DD-r2SCAN run on ZB gallium arsenide, interstitial platinum atom, most stable configuration of each charge state finished: Ω_rel at q = 0 = 17.1 Å^3, strain derivative of the formation energy in charge state 0 under tensile biaxial strain in the (001) plane = -91 meV/%, strain derivative of the defect formation energy for uniaxial stress along [110] (tensile strain positive), charge state 0, minimum over defect orientations = -46 meV/%, strain derivative of the defect formation energy for uniaxial stress along [110] (tensile strain positive), charge state 0, maximum over defect orientations = -44 meV/%
rev-vdW-DF2 run on uncovered InAs(110), band of the symmetric Si-C stretch of CH3 bonded to Si (one mode per cell) at the reacting site after the step SiMe3(NMe2) → SiMe3* + NMe2*, slab model with a cell area of 1.6 nm² (remark: the product may have lower forms) finished: harm. freq. = 605 cm-1
ωB97X-D3(BJ) run on gaseous Hf(allyl)(NMe2)3⁻, doublet, anion of: (allyl)tris(dimethylamido)hafnium finished: ZPVE = 8.410 eV
HSE06 on r2SCAN geometries run on a-In-Zn-O (cation ratio In:Zn = 5:1), O atom (bonded to 3 In; to 4 In without the defect; 2.71 Å from the defect) at an O vacancy (charge 0; the missing O was bonded to 2 In and 1 Zn; nearest metals Zn at 1.7 Å, In at 2.1 Å, In at 2.5 Å, Zn at 2.7 Å and In at 3.0 Å) (remark: such values missed their lab check; a learned potential made the glass; it may ionize in a larger cell) finished: oxygen-17 quadrupolar coupling C_Q = 4.08 MHz
PBEsol ΔSCF on HSE06 geometries run on (001)Si/SiO2 structure, O atom (bonded to 2 Si at 1.64 to 1.65 Å with an angle of 153°; 3.9 Å from the defect's centre; 0.3 Å into the Si from the interface) at a Si dangling bond (backed by three Si, a model of the Pb1 centre) with added S (charge 0; spin moment 1 μB; 0.3 Å into the Si from the interface) in a stack (remark: atoms' shifts narrowly missed their lab check; one small model of the interface; includes this model's interface dipole) finished: O 1s binding energy shift due to initial-state effects, relative to the line averaged over the interior of the amorphous SiO2 before the defect is introduced = 0.09 eV, final-state shift ΔEFS(O 1s) vs. the mean line inside a-SiO2 without the defect = -1.44 eV
r2SCAN ΔSCF on r2SCAN+rVV10 geometries run on Si(100)-(2×1), with one F on each dimer atom, C atom (in C4F5; bonded to 2 F and C; C-F 1.30 to 1.31 Å, C-C 1.34 Å) of reacted hexafluorobutadiene (split into C4F5 (on Si) and F (on Si)), coverage 0.85 per nm² (remark: not checked against measurements; other products may be lower) finished: C 1s BE shift due to initial-state effects (ref. C bound to 2 F and C in C4F6 vapour) = 1.16 eV
HISS run on hexagonal lanthanum oxide, bismuth dopant on a lanthanum site, spin state with total moment 0 μB for defect charge +2 and 1 μB for defect charge +1 (remark: one charge is never the lowest (negative U); such values missed their lab check) finished: structural relaxation energy of the q = +2 state from the atomic positions of the q = +1 state = 2.23 eV, structural relaxation energy of the q = +1 state from the atomic positions of the q = +2 state = 1.80 eV
PBEsol ΔSCF on r2SCAN+rVV10 geometries run on α-Al2O3 (0001) (hydroxylated, bridging OH: 15.3 nm⁻²), Ti atom (bonded to 4 O, and to O of the surface) of intact adsorbed Ti(OEt)4, coverage 0.73 × 10¹⁴ cm⁻² (remark: not checked against measurements; less sure, as electrons probably drifted into a level that the hole pulls down; less sure for a transition metal in a compound) finished: core-level Ti 2p3/2 binding-energy shift (relative to Ti bonded to 4 O in gaseous Ti(OEt)4) = -0.38 eV
PBEsol on r2SCAN geometries run on Ni2Al3 (P-3m1, No. 164), indium dopant on an aluminum site, most stable of the symmetry-inequivalent sites (remark: not checked against measurements) finished: solution energy of In relative to bulk In and bulk Al = 0.92 eV
r2SCAN+rVV10 run on hydroxylated bixbyite-type In2O3(111), 3.4 bridging OH/nm², etch step *In + *OH + HF(g) + HF(g) → *In-F + HF(g) + H2O(g) (HF turning OH into H2O, with a second HF as the proton's relay), lateral cell size: 1.78 nm² finished: change in supercell dipole along the outward surface normal, from the pre-reaction surface to the post-reaction surface free of gaseous products = -0.24 e Å
rev-vdW-DF2 run on bare Ag(111) substrate, ordered monolayer of the phosphonic acid C12H11O3P (R-PO(OH)2 → RPO3H* + ½ H2, R = biphenyl-4-yl), surface density 3.47 molecules per nm², 1 in each cell (remark: this kind of calculation missed its lab check; such changes were mostly too negative) finished: work function change upon coating = -0.63 eV
DFT (r2SCAN) run on Hf interstitial in a-Cu50Ta50, atom relaxed after insertion at the largest voids, unweighted mean over sites (remark: a learned potential made the glass) finished: QTAIM charge of Hf at the equilibrium position = 1.23 e, Bader atomic volume of Hf in the relaxed resting position = 14.2 Å^3, m_Hf at the local minimum = 0 μ_B, minimum interatomic distance to Hf at its resting site = 2.52 Å
r2SCAN ΔSCF on r2SCAN+rVV10 geometries run on bare NiSi(010), in the setting Pnma, whose b is the shortest axis, N atom (bonded to H, C and Si) of intact adsorbed SiH2(NHtBu)2, coverage 0.44 per nm² (remark: its lab check passed, but had no case like this; the thin slab distorts; the surface is metastable, as it has a lower form) finished: N 1s binding energy (referenced to the Fermi level, calibrated to one measured line) = 398.59 eV
LAK on r2SCAN geometries run on amorphous phase of In-Ga-Zn-O with 1:4:1 cation stoichiometry, Ga atom (neighbours O at 1.81, 1.83 and 1.91 Å; H at 1.58 Å; nearest metal Ga at 3.02 Å; 1.58 Å from the defect) at an O vacancy holding one H (charge -1; as H on metal; the missing O was bonded to 1 In, 2 Ga and 1 Zn; nearest metals Ga at 1.7 Å, Zn at 2.1 Å, In at 2.3 Å, Ga at 2.6 Å and Ga at 3.4 Å) (remark: such values missed their lab check; a learned potential made the glass; metals trap two of the electrons, and in HSE06 such forms are almost never as stable as charge +1; includes a lasting rearrangement of the glass) finished: ⁷¹Ga quadrupolar coupling constant C_Q = 13.7 MHz, asymmetry parameter η of the electric field gradient tensor = 0.76
DFT (r2SCAN) run on Ti (P63/mmc), free-standing 2.9 nm thick (10-11) film, 26 atomic layers, both faces Ti-terminated and cut 0.37 Å above the next layer, 300 K, current along [1-210], by projection on atomic spheres (remark: magnetic here, unlike the bulk, perhaps spuriously; functionals differ widely on its moments) finished: G_layer/G_total (ballistic, layer 13 from the top) = 4.3 %, G_layer/G_total (ballistic, layer 14 from the top) = 4.2 %, G_layer/G_total (ballistic, layer 15 from the top) = 4.1 %, G_layer/G_total (ballistic, layer 16 from the top) = 4.1 %, G_layer/G_total (ballistic, layer 17 from the top) = 4.1 %, G_layer/G_total (ballistic, layer 18 from the top) = 4.2 %
rev-vdW-DF2 run on a-SiO2 surface at a coverage of 4.1 OH/nm², band of the Si-O stretch of O bonded to Hf and Si (the higher in wavenumber of 2 such; one mode per cell) at the reacting site before the step O-H* + (O)2Hf(C5H5)(NMe2)* → (O)3Hf(C5H5)* + HNMe2 (earlier: HfCp(NMe2)3 binds at O-H and loses NMe2 as HNMe2, then the grafted group loses NMe2 as HNMe2 to another O-H), slab model with a cell area of 1.5 nm² (remark: one small patch, and a learned potential made the glass) finished: average length of the bonds undergoing the stretching vibration = 1.621 Å
DFT (r2SCAN) run on C (Fd-3m), Re on C's site, net spin 1 μB at charge 0 and 0 μB at charge -1 (remark: such values missed their lab check) finished: structural relaxation energy of the q = 0 state from the atomic positions of the q = -1 state = 0.03 eV, Huang–Rhys factor S for relaxation in charge state 0 from the geometry of charge state -1 = 0.36, effective phonon frequency ħΩ for charge state 0 in the 0/-1 configuration coordinate diagram = 88 meV, structural relaxation energy of the q = -1 state from the atomic positions of the q = 0 state = 0.03 eV, Huang–Rhys factor S for relaxation in charge state -1 from the geometry of charge state 0 = 0.37, effective phonon frequency ħΩ for charge state -1 in the 0/-1 configuration coordinate diagram = 90 meV
a mean-field microkinetic model on rev-vdW-DF2 (worse than guessing on published processes) run on thermal ALD of HfN on Hf/N-terminated HfN(100) from Hf(N(CH3)2)4, then (CH3)3CNH2, doses: 10 Pa for 2 s then 100 Pa for 10 s, with 5 s purges (remark: this model missed its lab check; the model lacks some of a nitride's states, so a lack of growth may be false; growth from the precursor alone may be false; the model has no sink for the precursor's carbon, so any that stays limits growth; no growth of HfN, with solid C favoured; that may be false, as this functional puts deposition too far uphill) finished: net number of Hf atoms deposited per unit area per cycle at 400 °C = 0.00 atoms/nm², net number of N atoms deposited per unit area per cycle at 400 °C = 0.00 atoms/nm²
G0W0@ωB97X-D3(BJ)//ωB97X-D3(BJ) run on gaseous AgCl(N2), name: chloro(dinitrogen)silver (remark: not checked against measurements) finished: binding energy of occupied level 1 counted down from the HOMO, degenerate levels counted once = 9.8 eV, binding energy of occupied level 2 counted down from the HOMO, degenerate levels counted once = 10.2 eV, binding energy of occupied level 3 counted down from the HOMO, degenerate levels counted once = 13.0 eV, binding energy of occupied level 4 counted down from the HOMO, degenerate levels counted once = 13.1 eV, binding energy of occupied level 5 counted down from the HOMO, degenerate levels counted once = 17.9 eV, binding energy of occupied level 6 counted down from the HOMO, degenerate levels counted once = 18.6 eV
r2SCAN with semicore states run on a-In-Zn-O (cation ratio In:Zn = 1:5), O atom (bonded to 4 Zn at 1.92 to 2.17 Å), melt-quench model no. 4, without defects (remark: such values missed their lab check; a learned potential made the glass) finished: oxygen-17 quadrupolar coupling C_Q = 1.02 MHz
r2SCAN+rVV10 run on polar orthorhombic Hf0.5Zr0.5O2 (space group 29) with cation-site Sc at 12.5% and compensating O vacancies on 3.12% of the O sublattice, epitaxially strained to the (001) plane of the polar phase at -2% biaxial strain, in its own lowest-energy orientation, single Hf14Zr14Sc4O62 SQS (remark: not checked against measurements) finished: theoretical band gap (counting any defect levels) = 4.08 eV
hybrid DFT (HSE06) run on InAl3P4 (P-43m), K on In's site, an ordered alloy finished: nearest-neighbor K-P distance (charge state +3) = 3.04 Å, K displacement from the ideal lattice site, charge state +3 = 0.94 Å, nearest-neighbor K-P distance (charge state +1) = 2.85 Å, K displacement from the ideal lattice site, charge state +1 = 0.59 Å, nearest-neighbor K-P distance (charge state 0) = 2.81 Å, K displacement from the ideal lattice site, charge state 0 = 0.57 Å
DFT (r2SCAN) run on amorphous In-Ga oxide (In:Ga = 2:1), O atom (bonded to 3 In and 1 Ga; 3.14 Å from the defect) at interstitial H (charge +1; as a hydroxyl; nearest metals In at 2.4 Å, In at 2.4 Å, In at 2.7 Å, Ga at 2.7 Å and Ga at 2.9 Å) (remark: such values missed their lab check; a learned potential made the glass) finished: oxygen-17 quadrupolar coupling C_Q = -1.98 MHz, asymmetry parameter η of the electric field gradient tensor = 0.72
r2SCAN ΔSCF on r2SCAN+rVV10 geometries run on adsorbate-free Cu(111), C atom (in C6H18N3Sn; bonded to 3 H and N; one of 6 alike) of reacted Sn(NMe2)4 (split into C6H18N3Sn (on Cu) and C2H6N (on Cu)), coverage 0.67 × 10¹⁴ cm⁻² (remark: its lab check passed, but had no case like this; other products may be lower) finished: C 1s binding energy (referenced to the Fermi level, calibrated to one measured line) = 284.95 eV
RPBE-D3//r2SCAN+rVV10 run on EtSH adsorbed on GaN(10-10), with one OH on each top Ga and one H on each top N, intact molecule, surface coverage 1.01 nm^-2 (remark: not checked against measurements) finished: E_ads (negative for stable adsorption) = -0.47 eV
DFT (r2SCAN) run on CsCl-prototype IrAl as a perfect lattice, uniaxial tensile strain perpendicular to (112) at 0 K, no Poisson contraction or shear, minimal cell precluding slip, positive in tension finished: tensile stress at 18% strain = 33.4 GPa, tensile stress at 21% strain = 34.5 GPa, tensile stress at 24% strain = 35.0 GPa, tensile stress at 27% strain = 35.1 GPa, tensile stress at 27.75% strain = 35.1 GPa, tensile stress at 28.5% strain = 35.1 GPa
rev-vdW-DF2 run on β-phase Si3N4 (0001) surface with areal densities of 6.0 NH2/nm² and 6.0 NH/nm², band of the bend of NH bonded to two Si (the 3rd highest in wavenumber of 3 such; one mode per cell) at the reacting site after the step N-HfCl3* + NH3 → N-HfCl2(NH2)* + HCl (earlier: HfCl4 binds at N-H and loses Cl as HCl), slab model with a cell area of 1.5 nm² (remark: not checked against measurements; the product may have lower forms; less sure, as it couples to atoms that were held) finished: surface-normal component of the infrared intensity per cell = 4.8 km/mol
r2SCAN+rVV10 run on clean (010) surface of the β polymorph of Ga2O3, band of the Mo-O stretch of O bonded to two Ga and Mo (mixed with the Ga-O stretch of O bonded to two Ga and Mo; skeletal bend at Ga bonded to five O; one mode per cell) at the reacting site after the step MoO2Cl2 → MoO2Cl* + Cl*, slab model with a cell area of 1.4 nm² (remark: not checked against measurements; other bonds also changed, which the equation doesn't show; the product may have lower forms) finished: surface-normal component of the infrared intensity per cell = 17 km/mol
hybrid DFT (HSE06) run on h-BN (P63/mmc), Be on B's site next to C on N's site, at the measured lattice, charge +1, spin 1/2, about Cs symmetry, nucleus: N with 3 B at 1.44 to 1.45 Å, 2.48 Å from the atom with the most spin, mean of 2 alike finished: a_iso(¹⁴N) = 3.61 MHz, ¹⁴N anisotropic hyperfine constant b (A∥ = a + 2b) = 1.57 MHz, CQ(¹⁴N) = -0.20 MHz, ηQ = 0.85, Voronoi spin population of the atom = 0.026 electrons, PAW-sphere s spin population of the atom = 0.002 electrons
RPBE run on W self-diffusion along the Σ9 (221)[1-10] symmetric tilt grain boundary in bcc W (remark: the same calculation in r2SCAN missed its lab check) finished: energy barrier for tungsten-vacancy migration parallel to [1-10] = 0.73 eV, energy barrier for tungsten-vacancy migration parallel to [11-4] = 1.75 eV
r2SCAN+rVV10 run on bare InP(110) slab, etch step *PH + HF(g) → F (on 1 In) + *PH-H (HF splitting its H-F bond; once the site has reacted with 1 HF), lateral cell size: 1.47 nm² (remark: the saddle covers only a later part of the step; charges from the smooth valence density) finished: Bader charge of the reacting In atom at the transition state = 1.28 e, Bader charge of the reacting P atom at the transition state = -0.07 e, Bader charge of the reacting F atom at the transition state = -0.72 e, Bader charge of the reacting H atom at the transition state = 0.36 e
RPBE ΔSCF on r2SCAN+rVV10 geometries run on adsorbate-free Mo(110), O atom (bonded to C and Si, and to Mo of the surface; one of 2 alike) of intact adsorbed SiPh(OMe)3, coverage 0.65 × 10¹⁴ cm⁻² (remark: not checked against measurements) finished: core-level O 1s binding-energy shift (relative to O bonded to C and Si in gaseous SiPh(OMe)3, after adding the adsorbate-free surface's work function) = 0.01 eV